Calculated properties

BaZrS4 (space group C2/c), cell parameters taken from BaTiS4 by DFT-PBEsol (remark: doubtful) => electron effective mass 1.28 electron masses
Ga3Al5P7As (space group R3m), (0001) in-plane biaxial strain of -0.75% by DFT-PBEsol => electron effective mass 0.34 electron masses
C26H10F4S4 (space group P2_1/c), at 1 GPa by rev-vdW-DF2 => electron effective mass 4.15 electron masses
C2H8FN4O4P (space group Cc), -1.5% uniaxial strain along [001], other dimensions held by r²SCAN+D3(BJ) (remark: doubtful) => electron effective mass 3.40 electron masses
HgAl2O4 (space group P-42m) by MS-PBEl => electron effective mass 0.30 electron masses
Ba2Lu2O5 (space group P4/mmm) by DFT (r2SCAN) => electron effective mass 0.68 electron masses
La2BiAlO6 (space group I4/m) by DFT (r2SCAN) => electron effective mass 0.89 electron masses
Ba6SnO8 (space group Fm-3m) by DFT-PBEsol => electron effective mass 0.41 electron masses
Ga4Al3P3As4 (space group Imm2) by TM => electron effective mass 0.34 electron masses
Li10SiP2Se12 (space group P4_2mc), -0.5% [100] uniaxial strain by DFT (r2SCAN) => electron effective mass 0.48 electron masses
Li2SiWO6 (space group R-3), R-3 chemical order, 100% hetero-pairs by DFT (r2SCAN) => electron effective mass 1.29 electron masses
BaCaBiF (space group P4/nmm) by DFT-PBEsol => electron effective mass 0.71 electron masses
tin(II) oxide (SnO) (space group Cmce) by mBEEF => electron effective mass 0.33 electron masses
zirconium orthogermanate (ZrGeO4) (space group I4_1/a) by vdW-DF => electron effective mass 1.01 electron masses
Al4Se4TeS (space group Pmm2) by DFT (r2SCAN) (remark: doubtful) => electron effective mass 0.50 electron masses
HgZn3SSe3 (space group Cm), (001) in-plane biaxial strain of +2.4% by DFT-PBEsol => electron effective mass 0.06 electron masses
Cd5MgSSe5 (space group P3m1) by HLE17 => electron effective mass 0.17 electron masses
CBrN (space group R3m) by r²SCAN+D3(BJ) (remark: doubtful) => electron effective mass 1.18 electron masses
Zn4S2SeTe (space group P3m1) by DFT-PBEsol (remark: doubtful: the gap is so narrow that the bands may be inverted) => electron effective mass 0.12 electron masses
anorpiment (arsenious sulfide) by DFT (r2SCAN) => electron effective mass 0.83 electron masses
CS2 (space group P42/mnm), at 0.5 GPa by hybrid DFT (HSE06) => electron effective mass 0.95 electron masses
Cs3KRb2O6 (space group Imm2), (001) in-plane biaxial strain of +2.4% by r²SCAN+D4 => electron effective mass 0.66 electron masses
In2Al5P4As3 (space group R3m) by DFT (r2SCAN) => electron effective mass 0.34 electron masses
C24H20ClNO2Se2 (space group P-1) by rev-vdW-DF2 (remark: doubtful) => electron effective mass 6.65 electron masses
hexagonal diamond elemental silicon (space group P6_3/mmc) by GFN1-xTB (tight binding) (remark: doubtful) => electron effective mass 0.34 electron masses; vs experimental value: Si (phase not stated): electron mass 0.19 m_e (lowest value of the anisotropic mass)
Cs2SnPbSe6 (space group P1), (001) in-plane biaxial strain of +2% by DFT (r2SCAN) (remark: doubtful) => electron effective mass 0.61 electron masses
Al4SiO8 (space group C2/m), (001) in-plane biaxial strain of -2.4% by DFT-PBEsol => electron effective mass 0.41 electron masses
Li2CdTe2 (space group P2_1/m) by DFT (r2SCAN) => electron effective mass 0.34 electron masses
MgCd3SSe3 (space group P3m1), -4.5% biaxial (0001) strain at constant perpendicular cell length by DFT-PBEsol => electron effective mass 0.12 electron masses
Cu4Mg2SiGeS8 (space group Amm2) by DFT (r2SCAN) => electron effective mass 0.33 electron masses
Cu2GeSn3O6 (space group Cm) by DFT (r2SCAN) (remark: doubtful: the gap is so narrow that the bands may be inverted) => electron effective mass 0.25 electron masses
CaTlInPbCl6 (space group R3) by DFT-PBEsol => electron effective mass 1.45 electron masses